DFT results

Ga₂Te₅ in No. 87, substitutional Ta on the Te site (3-fold site), 1/20 substitution; PET-OMat-S (machine-learned potential); substitution energy E_sub 3.21 eV
CaMnRhP₂ in No. 119, neutral vacancy on the Rh sublattice, 25-atom simulation cell, with respect to the elemental phases; N12 (remark: doubtful: it includes the strain energy of another functional's geometry); formation energy E_f 2.56 eV
Sc₄NiCu₂Ga in No. 166; PET-OMat-S (machine-learned potential); bulk modulus 89 GPa
D019 WIr3 in P63/mmc, neutral Ir vacancy, 24-atom cell; GGA-PBEsol; N(E) within ~0.4 eV of EF 0.559 states/eV per atom
Hf₂Zn₂Ga(110) in No. 65, film 8.0 angstroms in thickness; r²SCAN; electron work function 3.80 eV
CaAu₂In(101̄0) in No. 194, film 8.1 angstroms in thickness; r²SCAN; specific surface energy 1.01 J m⁻²
InAl5Sb6 in Pm; GGA-PBEsol; average volume per atom 30.1 A^3/atom
Pd₇InSb₂As₂ in No. 12, substitutional Ga on the As site, 1/8 substitution; r²SCAN; substitution energy E_sub 0.48 eV
In₄AlPAs₄ in No. 119; OFR2 (remark: doubtful: it includes the strain energy of another functional's geometry); formation enthalpy -0.35 eV/atom
Ti₂CSi in No. 194, substitutional Ga on the Si site, Ga doping level: 12.5%; HSE; N(E) within ~0.4 eV of EF 0.289 states/eV per atom
SrAu2Ag2 in I4/mmm, Pd substituting for Ag, 1 in 10; GGA-PBEsol; substitution energy E_sub -0.25 eV
monoclinic HfO2 in P21/c, Ce substituting for Hf, 1 in 8; HSE; length of lattice vector a 5.187 angstrom; unit-cell parameter b 5.206 angstrom; c 5.356 angstrom; average distance from the dopant site to its 7 nearest neighbors 2.258 angstrom; volume change per atom 2.934 %
Ta₅Ni₈(101̄1) in No. 166, film 4.1 angstroms in thickness; r²SCAN+rVV10; specific surface energy 2.91 J m⁻²
WCo₂Al(110) in No. 123, film 3.8 angstroms in thickness; GGA-PBEsol; electron work function 4.65 eV
Mg₅CuO₆ in No. 12; HSE (remark: doubtful); calculated widest DOS gap near the Fermi level EF 3.403 eV
TiVMoCo(110) in No. 99, film 6.4 angstroms in thickness; GGA-PBEsol; N(E) within ~0.2 eV of EF 1.329 states/eV per atom